Simulation summary

Task: estimate the RPBE//rev-vdW-DF2 result for the dissociation of adsorbed N2H4 into 2 adsorbed NH2 on Mo(110) with 2.7 preadsorbed CH2CHCH2 per nm² (1.12 nm² cell).
Answer: barrier height from the adsorbed reactant to the transition state 0.16 eV, E_TS − E(separately adsorbed products) 3.06 eV and change in transition-state energy from the clean surface, with both energies relative to the gas 0.62 eV

Task: estimate the transition-state theory on rev-vdW-DF2//r2SCAN+rVV10 result for the reaction HexSH → C6H13S* + H* (by S-H scission, with the H going to the surface's N; HexSH = hexanethiol) on TiN (100), bare (1.16 nm² cell, gas at 10 Pa) (remark: this method missed its lab check on sticking probabilities; crowded by its periodic images; the product can fall back, so it assumes a further step that takes 1 s).
Answer: log10 of the net rate per site in s⁻¹ at 150 °C, ignoring competing reactions -2.2, log10 of the net rate per site in s⁻¹ at 250 °C, ignoring competing reactions -4.6, log10 of the net rate per site in s⁻¹ at 350 °C, ignoring competing reactions -6.3 and log10 of the net rate per site in s⁻¹ at 450 °C, ignoring competing reactions -7.4

Task: estimate the hybrid DFT (HSE06) result for phosphorus at the silicon position (P(Si)) in sinoite (Si2N2O) (charge -2, spin 1/2, about C1 symmetry, nucleus: N with 2 Si at 1.72 Å and 1 P at 1.76 Å, 1.76 Å from the atom with the most spin) (remark: this charge is never the stable one).
Answer: ¹⁴N isotropic hyperfine coupling constant 1.28 MHz, ¹⁴N dipolar HFCC A_dip (A∥ = A_iso + 2A_dip) 2.67 MHz, ¹⁴N quadrupole coupling constant e²qQ/h -2.73 MHz, asymmetry parameter η 0.47, Voronoi spin population of the atom 0.060 electrons and spin-up minus spin-down s occupation in the atom's PAW sphere 0.001 electrons

Task: estimate the rev-vdW-DF2 result for CHNC(a) → CH(a) + CN(a) on the ruthenium (0001) surface.
Answer: breaking N-C bond distance at the TS 1.80 angstrom, magnitude of the imaginary frequency at the transition state in the rigid-slab approximation 537 cm-1, q_Bader(ads) at the TS -0.99 e and ZPE correction to the forward barrier -0.08 eV

Q: What does DFT (r2SCAN) give for near-interface oxygen vacancy in a-SiO2/a-InGaZnO4 (1.2 Å into the amorphous InGaZnO4 from interface 2, at a site bonded to 3 In) (remark: one site in one model; a metastable level in HSE06; the glass itself may hold the carrier; the same calculation in HSE06 missed its lab check)?
A: The ε(+1/0) − E_VBM, a-InGaZnO4 is 0.96 eV.

Task: estimate the rev-vdW-DF2 result for the band of the bend of OH bonded to Hf (one mode per cell) at the reacting site before the step O-H* + Hf(OMe)4 → O-Hf(OMe)3* + MeOH on hydroxylated (-111)-oriented monoclinic HfO2 surface with 2.3 × 10¹⁴ terminal and 2.3 × 10¹⁴ bridging OH per cm² (1.3 nm² cell) (remark: such values missed their lab check in r2SCAN+rVV10).
Answer: harmonic frequency ω 682 cm-1

Q: What does DFT (r2SCAN) give for C-doped Ge (Fd-3m, 6.8×10²⁰ cm⁻³, 1.56 at.% substitutional C) (periodic array of neutral dopants, at the undoped r2SCAN lattice, no spin-orbit coupling, conduction band edge taken at L) (remark: not checked against measurements; the doped cell is a semimetal)?
A: The cell volume times rms matrix element of the dopant potential between conduction states separated by 0.96 Å⁻¹ and lying 0.02 eV from the band edge is 220 eV Å³.

Task: estimate the HSE06 ΔSCF on r2SCAN+rVV10 geometries result for an O atom (in AlClHO; bonded to H and Al, and to Zn of the surface) of the adsorbed product of the step O-AlMeCl* + H2O → O-AlCl(OH)* + CH4 (earlier: AlMe2Cl monomer binds at O-H and loses Me as CH4) on OH-terminated amorphous InGaZnO4 (6.9 OH nm⁻²) (coverage 0.86 per nm²) (remark: its lab check passed, but had no case like this; one small patch, and a learned potential made the glass; the surface is metastable, as it has a lower form; the product may have lower forms).
Answer: O 1s BE (vs. E_vac of the adsorbate-free surface, one-point calibration to experiment) 537.20 eV and O 1s CLS relative to the substrate component 2.66 eV